Simulation summary

[SevenNet-l3i5 (machine-learned potential)] Nb3Mo2WRu3Ni3 [P-1, #2]: B0 = 218 GPa
[HSE06 hybrid DFT] CsNaS [P4/nmm, #129]: calculated bandgap = 3.49 eV
[HSE06 hybrid DFT] VO2(R), (110) in-plane biaxial strain of +1.5% (remark: doubtful): calculated bandgap = 0.21 eV; vs lab value: unstrained VO2 (monoclinic M): band gap = 0.7 eV (approximate, insulating low-temperature phase)
[rMS-RPBEl] LiAgB2S4 [I-4, #82]: electron band mass = 0.44 m_0
[LAK] SnPb3Ge4Si4 [P1, #1]: DOS within ~0.4 eV of EF = 0.066 states/eV per atom
[DFT-LDA] In2GaAlP4 [Cm, #8] (remark: doubtful: it includes the strain energy of another functional's geometry): heat of formation = -0.32 eV per atom
[HSE06 hybrid DFT] HfNb4 [R-3m, #166], lattice parameters set to TiNb4 values: DOS within ~0.2 eV of EF = 1.071 states/eV per atom
[rVV10] PdPt2Se6 [R-3, #148]: heat of formation = -0.32 eV per atom
[PET-OMat-S (machine-learned potential)] HgLaScCd [F-43m, #216]: longitudinal sound velocity vl (polycrystalline) = 2.992 km s⁻¹, transverse sound velocity vt of the polycrystalline aggregate = 1.246 km s⁻¹, ΘD (elastic) = 140.6 K
[r2SCAN meta-GGA] Rh [P6_3/mmc, #194], (0001) plane strained biaxially by +2%, remaining dimensions unchanged: mean nearest-neighbour (NN) spacing = 2.707 Å, shortest center-to-vertex distance in the Rh coordination polyhedron = 2.707 Å, longest Rh bond length in the first coordination shell = 2.742 Å
[GGA-PBEsol] FrBiF6 [R-3, #148]: C33 = 22.44 GPa, C44 = 2.85 GPa, Hill-averaged Poisson ratio = 0.255, longitudinal sound velocity vl (polycrystalline) = 1.692 km s⁻¹, transverse sound velocity vt of the polycrystalline aggregate = 0.970 km s⁻¹, ΘD (elastic) = 117.8 K
[RS-DDH+SOC] Cs3RbS2 [P-4m2, #115]: calculated bandgap = 3.83 eV
[r2SCAN meta-GGA] Ba4Tl3InSb4 [Cm]: heat of formation = -0.84 eV per atom
[r2SCAN meta-GGA] LiYRhP [F-43m, #216]: D_calc = 6.148 g/cm^3, mean nearest-neighbour (NN) spacing = 2.721 Å, unit cell dimension a = 6.284 Å, mean P-site bond distance (CN = 8) = 2.721 Å
[PBEsol+SOC] RuAlCl6 [R-3m] (remark: not the ground state): highest spin moment of any atom = 0.711 μB, maximum magnitude of the site-projected orbital moment = 0.697 μB
[GGA-PBEsol] SnPbGe2 [Pmc2_1, #26]: B0 = 47 GPa